* PbSeS (P4/mbm, tetragonal): GGA-PBEsol mean density of states in a window of roughly ±0.4 eV centred on EF 0.086 states/eV per atom